| Formula | Space group | Theory | Bulk modulus [GPa] |
|---|---|---|---|
| La2ZnAl3 | R-3m | DFT (PBEsol) | 70 |
| BiLaRb2S4 | P2/m | DFT (PBEsol) | 41 |